Calculated properties

1. GaAl2Te3 [C2/m]: r2SCAN+D4 highest directional κL at 300 K (r2SCAN+vdW) 12.7 W/(m K)
2. orthorhombic PdS2: r2SCAN+rVV10 highest directional κL at 300 K (r2SCAN+vdW) 34.4 W/(m K)
3. Ge2SeS [Pmc2_1]: r2SCAN+D4 highest directional κL at 300 K (r2SCAN+vdW) 9.7 W/(m K)
4. LaOI [P4/nmm]: r2SCAN+rVV10 highest directional κL at 300 K (r2SCAN+vdW) 8.52 W/(m K)
5. Ge2Te3 [C2/m], temperature: 300: r2SCAN+rVV10 highest directional κL at 300 K (r2SCAN+vdW) 0.60 W/(m K), lattice contribution to the thermal conductivity at 300 K (directional average, single isotope per element, r2SCAN + BTE) 0.55 W/(m K), four-phonon contribution to the total scattering rate of heat-carrying phonons at 300 K (BTE, r2SCAN) 23.8 %, phonon mean-free-path at a normalised accumulated thermal conductivity of 0.5 at 300 K (Peierls–Boltzmann equation, r²SCAN) 3.7 nm, κph,a (300 K, r2SCAN BTE) 0.62 W/(m K), component of the lattice thermal conductivity tensor along b at 300 K (DFT-r2SCAN, BTE) 0.65 W/(m K)
6. GeTeS [P2_1/c]: r2SCAN+D4 highest directional κL at 300 K (r2SCAN+vdW) 1.6 W/(m K)
7. monoclinic As2Se3 [P2_1/c]: r2SCAN+rVV10 highest directional κL at 300 K (r2SCAN+vdW) 3.3 W/(m K)
8. SiSb [C2/m]: r2SCAN+D4 highest directional κL at 300 K (r2SCAN+vdW) 25.0 W/(m K)
9. SiSeS [P2_1/c]: r2SCAN+rVV10 highest directional κL at 300 K (r2SCAN+vdW) 6.0 W/(m K)
10. GeTeSe [P2_1/c]: r2SCAN+D4 highest directional κL at 300 K (r2SCAN+vdW) 1.1 W/(m K)
11. α-Bi2Se3: r2SCAN+D4 highest directional κL at 300 K (r2SCAN+vdW) 2.6 W/(m K)
12. Te4O9 [R-3]: r2SCAN+rVV10 highest directional κL at 300 K (r2SCAN+vdW) 3.6 W/(m K)
13. HgVO3 [P-1]: r2SCAN+rVV10 highest directional κL at 300 K (r2SCAN+vdW) 3.6 W/(m K)
14. InSnS3 [R-3]: r2SCAN+rVV10 highest directional κL at 300 K (r2SCAN+vdW) 4.9 W/(m K)
15. HfS2Cl2 [C2/m]: r2SCAN+D4 highest directional κL at 300 K (r2SCAN+vdW) 9.1 W/(m K)
16. GeTe [Pnma]: r2SCAN+D4 highest directional κL at 300 K (r2SCAN+vdW) 6.0 W/(m K)